Simulation summary

Q: What does r2SCAN give for a neutral vacant Y site in Y2Co2Ga (P4/mbm, #127) (30-atom cell, from the pure elements)?
A: The E_form is 3.0 eV.